Calculated properties

| Compound | Symmetry | Case | Theory | Remark | Result |
|---|---|---|---|---|---|
| m-HfO2 | - | Ta–Sn defect pair (Ta_Hf–Sn_Hf), N↑ − N↓ equivalent to 1 μB at q = 0 and 0 μB at q = -1 | hybrid DFT (HSE06) | one charge is never the lowest (negative U) | configuration coordinate displacement ΔQ for the 0/-1 transition 1.93 amu^½ Å; largest shift in atomic position between the relaxed 0 and -1 charge states 0.17 Å |
| α-In2Se3-type monolayer of AlGaSe3 (Se-Al-Se-Ga-Se from the bottom) | - | polar form = fourfold metal below, reversed form = fourfold metal above, evaluated at the polar form's lattice | DFT (r2SCAN) | not checked against measurements | valence band maximum with respect to the top-surface vacuum level -5.143 eV; CBM energy referenced to the top-surface vacuum level -3.528 eV |
| Si2CN4 | Aea2, No. 41 | Y on the C site (Y_C) | DFT (r2SCAN) | - | μ_Y in the PAW sphere at defect charge state q = 0 -0.07 Bohr magnetons |
| CH2CHCH2 on (010)-oriented NiSi with a mixed Ni/Si terminating layer (crystal axes chosen so that b < a < c) | - | - | RPBE//rev-vdW-DF2 | the same calculation in rev-vdW-DF2 missed its lab check | formation energy with CH4(g) and H2(g) as reference states 2.73 eV |
| pristine tungsten (110) substrate | - | C atom (bonded to 3 H and Si; one of 3 alike) of intact adsorbed trimethyl(pyrrolidino)silane, surface coverage 0.88 nm⁻² | r²SCAN ΔSCF on r²SCAN+rVV10 geometries | not checked against measurements | core-level C 1s binding-energy shift (relative to C bonded to 3 H and Si in gaseous SiMe3(NC4H8), after adding the adsorbate-free surface's work function) -0.42 eV; initial-state part of the C 1s shift (relative to C bonded to 3 H and Si in gaseous SiMe3(NC4H8), after adding the adsorbate-free surface's work function) 1.77 eV; final-state (screening) part of the C 1s shift (relative to C bonded to 3 H and Si in gaseous SiMe3(NC4H8), after adding the adsorbate-free surface's work function) -2.19 eV |
| Ir(acac)3* on Ir(211) with 4.4 Al* per nm² | - | 1.82 nm² cell, acac: acetylacetonate | optB88-vdW//rev-vdW-DF2 | the same calculation in rev-vdW-DF2 missed its lab check on clean surfaces | adsorption energy E_ads (negative = bound) -3.03 eV; adsorption energy relative to that on the clean surface (positive = destabilized) 0.29 eV |
| amorphous Ga-Zn oxide (Ga:Zn = 2:1) | - | Ga atom (neighbours O at 1.90, 1.91, 1.98 and 1.98 Å; H at 1.59 Å; nearest metal Ga at 2.89 Å; 1.59 Å from the defect) at interstitial H (charge -1; as H on metal; nearest metals Ga at 1.6 Å, Ga at 2.5 Å, Zn at 2.6 Å, Ga at 2.9 Å and Ga at 3.1 Å) | LAK ΔSCF on r²SCAN geometries | not checked against measurements; a learned potential made the glass; usually not the lowest form at this charge; without the cell's charged background, about 0.2 eV higher per unit of positive charge | Ga 2p chemical shift in binding energy, referenced to the average of all Ga sites in the defect-free film -0.76 eV |
| amorphous Ga-Zn mixed oxide with a molar Ga-to-Zn ratio of 1:1 | - | Ga atom (bonded to 4 O at 1.80 to 1.87 Å) (the higher in coupling of 2 such), undefected host, quenched structure no. 7 | LAK on r²SCAN geometries | such values missed their lab check; a learned potential made the glass | ⁷¹Ga QCC (C_Q) -11.9 MHz |
| amorphous In-Ga mixed oxide with a molar In-to-Ga ratio of 1:5 | - | Ga atom (with a share of the trapped electrons; neighbours O at 1.89, 1.95 and 1.98 Å; nearest metal Ga at 2.59 Å; 1.41 Å from the defect) at an O vacancy (charge 0; the missing O was bonded to 3 Ga; nearest metals Ga at 1.4 Å, Ga at 1.6 Å, Ga at 2.8 Å, Ga at 3.2 Å and Ga at 3.4 Å) | HSE06 on r²SCAN geometries | such values missed their lab check; a learned potential made the glass | ⁷¹Ga QCC (C_Q) -21.7 MHz; electric-field-gradient (EFG) asymmetry η 0.66 |
| Cu(acac)2 adsorbed on Al-terminated θ-CuAl2(001) precovered with 2.7 CH3CH(CH2)CH3 per nm² | - | 1.83 nm² cell, acac: acetylacetonate | optB88-vdW//rev-vdW-DF2 | the same calculation in rev-vdW-DF2 missed its lab check on clean surfaces; the surface itself rearranges; the layer rearranges into a higher form than its reference, and a lower one may exist; it may split as it lands; the search may have missed a lower arrangement of the layer; the clean surface was searched harder than the layer | adsorption energy relative to that on the clean surface (positive = destabilized) 0.05 eV |
| amorphous In-Ga-Zn oxide (In:Ga:Zn = 10:1:1) | - | In atom (bonded to 5 O; to 6 O without the defect; 2.28 Å from the defect) at an O vacancy (charge +2; the missing O was bonded to 2 In and 1 Zn; nearest metals Zn at 2.2 Å, In at 2.3 Å, In at 2.9 Å, Ga at 3.0 Å and In at 3.6 Å) | HSE06 on r²SCAN geometries | such values missed their lab check, which had only other elements; a learned potential made the glass | ¹¹⁵In nuclear quadrupole coupling constant (C_Q) -237 MHz |
| a-SiC:H (42 at.% H, Si40C44H60) | - | reaction Si-Si + H2S → Si-SH + H-Si of one molecule with one Si-Si bond, at one 2.39 Å bond picked for a low product, with the attacked Si bonded to 2 C and 2 Si, and the leaving Si to 1 H, 2 C and 1 Si at angles of 98°, 116° and 116° to the bond | rev-vdW-DF2 on r²SCAN+rVV10 geometries | the same calculation in r2SCAN+rVV10 missed its lab check on reaction energies; the glass is a bond-switching model | overall reaction energy from the free gas molecule and guest-free glass to the product (negative if downhill) 0.04 eV |
| amorphous Ga-Zn mixed oxide with a molar Ga-to-Zn ratio of 1:2 | - | O atom (neighbours Zn at 1.82 Å (which has 3 O), Zn at 1.93 Å (4 O), Zn at 1.95 Å (5 O); 3.61 Å from the defect) at an O vacancy (charge +2; the missing O was bonded to 2 Ga and 2 Zn; nearest metals Zn at 2.1 Å, Ga at 2.5 Å, Ga at 2.6 Å, Ga at 2.6 Å and Zn at 2.7 Å), 1 eV broadening, energies calibrated against the measured ZnO peak | LAK with a full core hole on r²SCAN geometries | such values missed their lab check; a learned potential made the glass | O K-edge absorption threshold (taken at a cross-section of 0.25 Mb) 531.27 eV; spectral centroid E_c of the oxygen K-edge absorption in the range 528 to 548 eV 538.59 eV; O K-edge XANES peak energy (peak 1 of 3) 533.0 eV; E_peak (O K-edge XAS, 2nd of 3 peaks) 536.5 eV; O K-edge XANES peak position (peak 3 of 3) 546.3 eV |
| O vacancy near the interface of HfO2/SiO2 on Si(001) | - | 0.1 Å into amorphous SiO2 from interface 1, the upper Si(001) face against SiO2 | hybrid DFT (HSE06) | one site in one model; one charge is only metastable; this method missed its lab check | (0/-1) charge transition level above the Si VBM 3.13 eV; (0/-2) charge transition level above the Si VBM 2.32 eV; (-1/-2) charge transition level above the Si VBM 1.50 eV |
| amorphous In-Zn mixed oxide with a molar In-to-Zn ratio of 5:1 | - | In atom (bonded to 5 O; to 6 O without the defect; 2.46 Å from the defect) at an O vacancy (charge +2; the missing O was bonded to 2 In and 1 Zn; nearest metals Zn at 2.1 Å, In at 2.5 Å, In at 2.5 Å, Zn at 2.6 Å and In at 3.4 Å) | DFT (r2SCAN) | such values missed their lab check, which had only other elements; a learned potential made the glass; the sign means little, as η is near 1 | ¹¹⁵In nuclear quadrupole coupling constant (C_Q) -238 MHz; electric-field-gradient (EFG) asymmetry η 0.93 |
| wurtzite AlN | P63mc, No. 186 | Si–B defect pair (Si_Al–B_Al), charge +1, C1 symmetry, local vibrational mode: the 2nd highest of 4 | HSE06 at r²SCAN's lattice | may lie within the host's longitudinal optical band | harmonic frequency ω 945 1/cm |
| amorphous SiO2 surface with 4.1 OH groups per square nanometer | - | reaction O-H* + O-Sn(iPr)(NMe2)2* → (O)2Sn(iPr)(NMe2)* + HNMe2 (later ligand exchange; following O-H* + Sn(iPr)(NMe2)3 → O-Sn(iPr)(NMe2)2* + HNMe2; the grafted Sn is bonded to one O of the surface), slab area 1.45 nm² per cell | HSE06-D3(BJ)//r²SCAN+rVV10 with a ωB97M-V cluster correction | not checked against measurements; may be largely strain; one patch of a glass that a learned potential made | E(separated products) − E(initial state) 0.45 eV; reaction energy to the adsorbed products, before desorption -0.27 eV; volatile by-product desorption energy 0.73 eV |
| CH3OH* → CH2OH* + H* on Mo(321) precovered with 7.2 Cl/nm² | - | cell cross-section 1.11 nm^2 | optB88-vdW//rev-vdW-DF2 | not checked against measurements | reaction energy at infinite separation of the adsorbed species 0.22 eV |
| amorphous In-Ga-Zn oxide (In:Ga:Zn = 1:3:2) | - | O atom (bonded to 2 In, 1 Ga and 1 Zn; 2.93 Å from the defect) at an O vacancy (charge 0; the missing O was bonded to 2 In, 1 Ga and 1 Zn; nearest metals In at 1.8 Å, Zn at 1.9 Å, In at 2.3 Å, Zn at 3.2 Å and Ga at 3.2 Å) | DFT (r2SCAN) | such values missed their lab check; a learned potential made the glass; includes a lasting rearrangement of the glass | ¹⁷O quadrupolar coupling constant C_Q 2.47 MHz; electric-field-gradient (EFG) asymmetry η 0.69 |
| Ti | P63/mmc, No. 194 | unsupported (0001) film with a thickness of 1.86 nm, made, 8-layer slab | PBEsol on rescaled r²SCAN geometries | functionals differ widely on its moments | largest local magnetic moment on any atom 0.14 Bohr magnetons; min. on-site moment μ_min (negative if antiparallel to μ_max) -0.02 Bohr magnetons; net total of the atom-resolved magnetic moments (8-atom cell) 0.26 Bohr magnetons |
| gas-phase dissociation ZrCl3(OEt) → ZrCl3 + OEt | - | - | CCSD(T)//ωB97X-D3(BJ) | not checked against measurements; a structure keeps a stray imaginary mode | bond cleavage energy at 0 K 5.14 eV |
| uncoated GaN(10-10) substrate | - | ordered monolayer of the thiol C2H6S (R-SH → RS* + H*, R = ethyl, H* on a surface anion), coverage 3.04 molecules nm⁻², 1 per surface cell | rev-vdW-DF2 | not checked against measurements | monolayer formation energy per molecule from the uncoated substrate and the vapor (negative values favorable) -2.83 eV; SAM formation energy per area vs the unfunctionalized surface and gas-phase precursor (favorable when negative) -8.6 eV/nm² |
| O_i near the Al2O3/GaN(0001) interface | - | 0.1 Å into the amorphous Al2O3 from interface 2, the N face, (000-1), of GaN against Al2O3, bonded to 3 Al at charge 0, bonded to 3 Al at charge -2, Fermi level at the VBM of GaN, against O2 molecules | DFT (r2SCAN) | one site in one model; includes a wider rearrangement of the stack; the defect moves or rebonds away from this site; not converged with the cell's size; its depth differs with its charge; not checked against measurements | E_form(q = -1) 1.54 eV; E_form(q = -2) 2.17 eV |
| Pca2₁ HfO2 with Sc on 12.5% and W on 6.25% of the cation sites | - | stress-free, one Hf26Sc4W2O64 SQS, homogeneous ferroelectric reversal, oxygen shifting across the cation planes via the Pbcm phase | DFT (r2SCAN) | not checked against measurements | switching barrier E_b 186.7 meV per formula unit; relative energy of the reversed state (initial state = 0, dopants not redistributed) -0.4 meV per formula unit; P_sp (half the switching charge along c) 72.9 μC cm⁻² |
| Si-I | - | Si–Au defect pair (Si_i–Au_Si), total magnetic moment 1 μB for q = 0 and 0 μB for q = -1, metastable configuration at q = 0 | DD-r²SCAN | it has rearranged away from the named sites; one charge is never the lowest (negative U); such values missed their lab check | vertical optical emission energy, conduction band to defect, charge 0 before capture 0.14 eV; Franck-Condon photoionization energy for electron release from charge -1 0.86 eV; E_em for hole capture at q = -1 (vertical, if radiative) 0.29 eV; vertical optical ionization energy, hole to the valence band, initial charge state 0 1.01 eV |
| pristine palladium (111) substrate | - | surface Pd atom (bonded to 9 Pd, and to Si of the adsorbate; 0.1 Å above the adsorbate-free surface's top heavy atom) beside reacted SiHMe3 (split into C3H9Si (on Pd) and H (on Pd)), surface coverage 0.95 nm⁻² | RPBE ΔSCF on r²SCAN+rVV10 geometries | its lab check passed, but had no case like this; other products may be lower | Pd 3d5/2 binding energy (referenced to the Fermi level, calibrated to one measured line) 335.83 eV; Pd 3d5/2 core-level shift with respect to the substrate line 0.75 eV |
| Al3Os2 | I4/mmm, No. 139 | unsupported (110) film with a thickness of 0.44 nm, made, 2-layer slab | PBEsol on rescaled r²SCAN geometries | this method missed its lab check on elements' work functions | work function Φ 4.64 eV |
| gaseous In(NHMe) | - | name: (methylamido)indium | G0W0@ωB97X-D3(BJ)//ωB97X-D3(BJ) | not checked against measurements | IE of occupied level 2, numbered from the top with degenerate levels merged 8.5 eV; IE of occupied level 3, numbered from the top with degenerate levels merged 12.3 eV; IE of occupied level 4, numbered from the top with degenerate levels merged 13.8 eV; IE of occupied level 5, numbered from the top with degenerate levels merged 14.3 eV; IE of occupied level 6, numbered from the top with degenerate levels merged 15.5 eV; IE of occupied level 7, numbered from the top with degenerate levels merged 20.8 eV |
| fluorinated bixbyite-type In2O3(111) with 3.4 F atoms/nm² in bridge sites | - | surface In atom (bonded to 4 O, and to F of the adsorbate; 1.2 Å below the adsorbate-free surface's top heavy atom) beside reacted MoF6 (split into F5MoO (with O from the slab, on In) and F (on In)), surface coverage 0.56 nm⁻² | r²SCAN ΔSCF on r²SCAN+rVV10 geometries | its lab check passed, but had no case like this; its calibration, in a metal, may not carry over; other products may be lower | In 3d5/2 binding energy (referenced to the vacuum level of the adsorbate-free surface, calibrated to one measured line) 450.23 eV |
| AlI3 adsorbed on Al-terminated γ-TiAl(110) precovered with 17.5 F per nm² | - | 1.37 nm² cell | rev-vdW-DF2 | the surface itself rearranges; the layer rearranges into a higher form than its reference, and a lower one may exist; it may split as it lands; the layer has a lower arrangement that the search missed; the search may have missed a lower arrangement of the layer; may include a further rebuilding of the surface | nearest surface Al distance from adsorbate I 2.73 Å; max. Al-I bond length (adsorbate) 2.71 Å |
| C dangling bond with three Si neighbors and an added H atom near the polar 4H-SiC/SiO2 interface in model 2 | - | 0.9 Å deep in 4H-SiC, interface 2, C-face (000-1) 4H-SiC/SiO2 | DFT (r2SCAN) | one site in one model; a lower structure may be missing; the same calculation in HSE06 missed its lab check | hydrogen binding energy (> 0 if bound) relative to the interstitial 7.2 Å within 4H-SiC, E_F at the VBM of 4H-SiC 3.12 eV; ΔE_b (positive if bound) with respect to H_i 7.2 Å deep in the 4H-SiC, E_F at midgap(4H-SiC) 4.42 eV; dissociation energy to interstitial H 7.2 Å inside the 4H-SiC, Fermi level at the bottom of the 4H-SiC conduction band 2.21 eV |
| transition state of the gas-phase ligand exchange Ru(EtCp)(dmpd) + AlCl3 → Ru(EtCp)Cl + Al(dmpd)Cl2 | - | singlet path, step 1 of 2; dmpd: 2,4-dimethylpentadienyl | ωB97X-D3(BJ) | - | r_Al–C (bond formed during the reaction) 2.00 Å; bond order (Mayer) of the Al–C bond formed on going from reactants to products 0.85 |